Simulation summary

Within optB88-vdW//r²SCAN+rVV10, Mo(C6H6)2 adsorbed on a full inhibitor layer of bis(dimethylamino)dimethylsilane (bound by SiMe2(NMe2)2 + H* → SiC4H12N* + C2H7N; 1.8 per nm²), less one molecule per cell, on amorphous Al2O3 with 7.2 OH per nm² (1.11 nm² cell) (remark: not checked against measurements; a structure isn't fully relaxed; one patch of a glass that a learned potential made; the slab has a lower form) is found to have an adsorption energy of the intact molecule, negative when bound of -1.23 eV.